inward B transport at the δ-Ni2Si(100) surface terminated by Ni (axes b < a < c, 1.9 B atoms/nm², from its most stable site up to 2.15 Å deep to that 2.15 to 4.3 Å deep) was studied in BEEF-vdW + harmonic transition-state theory on rescaled rev-vdW-DF2 geometries and vibrations (remark: not checked against measurements; a whole plane shifted sideways, so it may depend on the slab's size), where its log10 of the rate constant in s⁻¹ (200 °C) equals -9.1, its log10 of the rate constant in s⁻¹ (300 °C) equals -5.3 and its log10 of the rate constant in s⁻¹ (400 °C) equals -2.6.
Within RPBE + harmonic transition-state theory on rescaled rev-vdW-DF2 geometries and vibrations, inward migration of nitrogen at the Al/Ru-terminated (110) surface of RuAl (5.3 N/nm² (4/cell), weakest-bound adatom, surface → subsurface (≤ 2.15 Å deep), most stable site of each, rest on the surface) (remark: not checked against measurements) is found to have a log10 of the rate constant in s⁻¹ (200 °C) of -2.0, a log10 of the rate constant in s⁻¹ (300 °C) of 0.6 and a log10 of the rate constant in s⁻¹ (400 °C) of 2.5.